LC-ωPBE-D3(BJ)/SMD//B3LYP-D4 run on Ga-N bond-breaking step in wet etching of GaN (modeled by the Ga(OH)2(H2O)-NH2 cluster) by liquid water, 3 further explicit waters, in pure water, hydrolysis (remark: this method missed its lab check; the change with temperature is unreliable; the metal has fewer neighbors than in many solids, so may react far more easily than its film; the metal may hold too few waters; ωB97M-V's barriers on metals are below measured ones) finished: log10 of the Eyring rate per bond in s⁻¹ (80 °C, in pure water) = 3.5, log10 of the Eyring rate per bond in s⁻¹ (160 °C, in pure water) = 3.8
PBE0-D3(BJ)/SMD//B3LYP-D4 run on reaction in water in which the HO2⁻ anion oxidizes the Ge–H bond of GeF3-H, 3 further explicit waters, etchant at 1 mol/L, multistep oxidation (remark: this method missed its lab check; the change with temperature is unreliable; ωB97M-V's barriers for Ge and SiGe are far above those from measured etch rates) finished: log10 of the Eyring rate per bond in s⁻¹ (80 °C, 1 mol/L of etchant) = -2.7
r2SCAN-D4/SMD//B3LYP-D4 run on aqueous cleavage of the In-O bond of In(OH)2(H2O)-OGa(OH)2(H2O) (a cluster model of an oxide of In, Ga, Zn or Sn, such as IGZO or ITO) by oxalic acid, 3 further explicit waters, etchant at 1 mol/L, a path on which the metal first binds the new group (remark: this method missed its lab check; the change with temperature is unreliable; the metal has fewer neighbors than in many solids, so may react far more easily than its film; the metal may hold too few waters; ωB97M-V's barriers on metals are below measured ones; forms with a further bridge, which can be much lower, were left out) finished: log10 of the Eyring rate per bond in s⁻¹ (80 °C, 1 mol/L of etchant) = 2.4
ωB97M-V/C-PCM//B3LYP-D4 run on F⁻-induced Si–C bond scission in SiF3–CH3 (low-k SiCOH cluster model) in aqueous solution, no further explicit waters, etchant at 1 mol/L, associative path (remark: this method missed its lab check; the change with temperature is unreliable; rough, as its top isn't a saddle; B3LYP-D4 and ωB97M-V disagree, so the saddle may be misplaced; with so few waters the separated reactants lie too high, so the etchant seems too reactive) finished: log10 of the Eyring rate per bond in s⁻¹ (80 °C, 1 mol/L of etchant) = -23.5